First-principles data

AgTeTl (Pnma) by PW91 => calculated lowest direct bandgap 0.659 eV